First-principles data

DFT-PBE gives a (11-20) slab of Al1 In1 P1 Sb1 [P3m1] (4.3 Å slab) a CBM depth below vacuum of 3.64 eV.
r2SCAN+rVV10 gives a (0 1 0) slab of Hg3 Se2 Te2 Zn1 [Cm] (6.6 Å slab) a CBM depth below vacuum of 4.15 eV.